DFT results

Na2CaGeO4 (Pmn2_1) by DFT-r2SCAN -> density 3.12 g/cm³, energy above competing phases 33 meV/atom, cohesive energy 4.68 eV/atom
Rb2NpO4 (I4/mmm) by DFT-r2SCAN -> bulk modulus 58 GPa
CsSrRu4As4 (Cmmm), (010) surface, differently terminated by DFT-r2SCAN -> surface energy 0.6 J/m2
divanadium carbide (P-3m1), (01-11) surface by DFT-r2SCAN -> surface energy 2.6 J/m2
InPO3 (P2_1) by vdW-DF3-opt2 -> density 4.07 g/cm³, energy above competing phases 92 meV/atom
MgNbO3 (R3c), (01-12) surface by DFT-r2SCAN -> surface energy 1.3 J/m2
PrHfO3F (Fd-3m) by DFT-HSE06 (remark: 4f levels left out) -> theoretical band gap 5.6 eV
Sm4CdZnPd2O12 (P-1) by DFT-HSE06 (remark: 4f levels left out) -> theoretical least direct gap 2.73 eV, theoretical band gap with spin-orbit coupling 2.72 eV
NaMg8Hg22RuSe32 (Cmm2) by r²SCAN+rVV10 (remark: the magnetic order is undecided) -> net magnetic moment 0.0 μB/atom
CdNiHf2O7 (Cmcm) by DFT-r2SCAN -> shear modulus 108 GPa, Young's modulus 276 GPa
Ag10Ru(PO4)4F (C2) by r²SCANh -> theoretical least direct gap 1.64 eV, density 5.98 g/cm³, energy above competing phases 61 meV/atom
Lu4SbAs3 (R-3m) by r²SCAN+rVV10 -> theoretical band gap 0.0 eV
NbMo3Co4Si4 (Pm) by DFT-r2SCAN -> formation energy -0.5 eV/atom
AgCd4InTe2Se4 (C2) by r²SCAN+rVV10 -> density 5.73 g/cm³, energy above competing phases 27 meV/atom, cohesive energy 2.81 eV/atom
CrSn4O11 (P-1) by G₀W₀@r²SCAN -> theoretical band gap by G0W0 3.86 eV
Mg3PN (Pnma) by DFT-r2SCAN -> shear modulus 76 GPa, Young's modulus 180 GPa
Ga5Al3SiO14 (R3), (21-34) surface by DFT-r2SCAN -> surface energy 1.4 J/m2
CuHf3V8O24 (P-1) by DFT-HSE06 -> energy above competing phases 48 meV/atom
LuY2In3O9 (P6_3cm) by DFT-HSE06 -> formation energy -2.7 eV/atom
Na7MgScGe4Se12 (P2) by DFT-r2SCAN -> density 3.94 g/cm³, energy above competing phases 20 meV/atom, cohesive energy 3.44 eV/atom
Bi3Sc2Al3O12 (Ia-3d) by DFT-r2SCAN -> volume 12 Å³/atom
CaBi4O9 (P2/c) by DFT-r2SCAN -> density 8.23 g/cm³, energy above competing phases 26 meV/atom, cohesive energy 4.04 eV/atom
Pb5Hf4ZrO15 (R-3), (0001) surface by DFT-r2SCAN -> ionization energy 4.9 eV
BST50 (C2/c) by DFT-r2SCAN -> electron self-trapping energy 0.86 eV, depth of the self-trapped electron's level 1.99 eV, depth of the level of an electron self-trapped on Ti 1.99 eV